Simulation summary

ZrTiO4 (space group P-421m) by GGA-PBEsol → volume 11 Å³ per atom